Simulation summary

The reaction GeH4(g) → GeH3* + H* (dissociative adsorption) at the two atoms of one dimer (bare Si and bare Si) on bare Si(001)-2×1 in a supercell containing four dimers (periodic surface cell, 1.18 nm²) was studied in r²SCAN+rVV10 (remark: not checked against measurements), where its reactant adsorption energy (negative if bound) equals -0.48 eV and its reaction energy from separated reactants to product equals -2.37 eV.
Within RPBE//r²SCAN+rVV10, the etch step (*N)2SiF2 + CH3F(g) → (*N)SiF3 + *N(CH3) (CH3F breaking the Si-N back bond; once the site has reacted with 1 HF) on a-Si₃N₄ slab carrying 4.3 F and 4.3 NH per nm² of surface (site: Si, initial bonds: F 1.58 Å, F 1.58 Å, N 1.72 Å, N 1.74 Å, bond broken: 1.72 Å, cell area: 1.16 nm²) (remark: not checked against measurements; one patch of a glass that a learned potential made; one site of one small amorphous model; the surface is metastable, as it has a lower form) is found to have an E_ads of the reactant (negative if bound) of 0.05 eV and an energy of reaction from isolated reactants to product at the most favorable site sampled of -0.78 eV.